monoclinic hafnium zirconate [Pc, No. 7], hafnium-site tantalum complexed with a zirconium vacancy (Ta(Hf)–V(Zr)), ordered alloy structure by hybrid DFT (HSE06) (remark: the host may rearrange around Ta_Hf–v_Zr(0); Ta_Hf–v_Zr can rearrange into a lower defect) => acceptor ionization energy (0/-1) 1.68 eV, E_c − ε(0/-1) 3.91 eV